rock salt zirconium(III) nitride(001) slab [Fm-3m, #225], 6.9 Å thick; DFT (LDA) (remark: doubtful: it includes the strain energy of another functional's geometry); E$_{surf}$ 1.92 J m⁻²
Bi$_2$O$_2$IBr [Pmn2$_1$, #31]; DFT-PBEsol; volume 23.3 Å3/atom
CdZnCl$_4$ [C2/m, #12]; MACE-MPA-0+D3(BJ) (machine-learned potential); heat of formation -1.28 eV/atom
B$_9$GeAl$_2$Sb$_{12}$ [Cm, #8], pair in the far arrangement; PBE+D3(BJ) (remark: doubtful: it includes the strain energy of another functional's geometry); pair binding energy (negative = bound) -0.281 eV
FeAl [Pm-3m], (110) surface, 4.1 Å film; DFT-PBE; average nearest-neighbor distance ⟨d$_{NN}$⟩ 2.571 Å; vertical distance between the film's topmost and bottommost nuclei 2.793 Å; separation of the closest pair of atoms 2.571 Å
GaAlN$_2$(11-20) slab [P3m1, #156], 4.7 Å thick; PBE+D3; calculated band gap 1.61 eV
epsilon-hafnium(II) hydride [I4/mmm, #139], neutral H self-interstitial, supercell of 48 atoms, under hydrogen-rich conditions; PET-OMAD-S (machine-learned potential); ΔE$_f$ 0.26 eV
α-quartz silicon(IV) oxide [P3$_2$21, #154], N substitutional on O, 1 out of 18; DFT-r2SCAN; net magnetic moment of the simulation cell (spin only) 1 μ_B; max. atomic spin moment m$_s$ 0.582 μ_B
HfZr2N3 [P2/m], neutral Hf vacancy, 24-atom cell, from the pure elements; DFT-PBE; ΔE$_f$ 2.46 eV
InGaSSe [P-6m2, #187], neutral S vacancy, 32-atom supercell, referenced to the pure elements; PBE+D3(BJ) (remark: doubtful); ΔE$_f$ 3.35 eV
SnZrGe2Si2N8 [Pm]; PBE0@PBE; calculated width of the largest electronic gap close to E$_F$ 3.768 eV; calculated energy of the lowest unoccupied state relative to the highest occupied state 3.768 eV
CrCoCu(100) slab [Imm2, #44], 3.7 Å thick; DFT-PBEsol (remark: doubtful); DOS within ~0.2 eV of E$_F$ 1.288 states/eV per atom